ordered Hf$_{0.5}$Zr$_{0.5}$O$_2$ in No. 7, W–Y complex (W$_{Hf}$–Y$_{Hf}$), polar orthorhombic phase, Hf and Zr in alternate (001) planes, charge 0, spin 1/2, about C1 symmetry, nucleus: W with 7 O at 1.89 to 2.25 Å, part of the defect and with the most spin by HSE06 hybrid DFT (remark: transition-metal guests' couplings missed their lab check; the orbital term is left out, and may be large; the isotropic part lacks core polarization; in a test radical the isotropic part was over 25% off the all-electron value) => axial ¹⁸³W hyperfine coupling b (A∥ = a + 2b) -33.0 MHz
monoclinic hafnium dioxide, W–Zr complex (W$_{Hf}$–Zr$_{Hf}$), charge +1, spin 1/2, about C1 symmetry, nucleus: W with 7 O at 1.91 to 2.21 Å, part of the defect and with the most spin by DD-PBE0 on HSE06 geometries (remark: transition-metal guests' couplings missed their lab check; the orbital term is left out, and may be large; the isotropic part lacks core polarization) => axial ¹⁸³W hyperfine coupling b (A∥ = a + 2b) 37.6 MHz
gallium(III) arsenide, W interstitial defect (W$_{i}$), charge +3, spin 3/2, about Td symmetry, nucleus: W with 4 Ga at 2.69 to 2.70 Å and 6 As at 2.80 to 2.81 Å, part of the defect and with the most spin by DD-PBE0 on HSE06 geometries (remark: transition-metal guests' couplings missed their lab check; the orbital term is left out, and may be large; the isotropic part lacks core polarization) => axial ¹⁸³W hyperfine coupling b (A∥ = a + 2b) 0.00 MHz